Calculated properties

the gas-phase reaction SnF4 → SnF3 + F was studied in PBE0-D3(BJ), where its reactant Sn-F distance to the leaving group equals 1.879 angstrom, its total Mayer-Wiberg bond order to the leaving ligand equals 0.66, its relaxed force constant of the dissociating bond equals 444 N/m, its net Bader charge on the leaving group in the reactant equals -0.68 e and its vertical bond dissociation energy, electronic energy only equals 441 kJ mol⁻¹.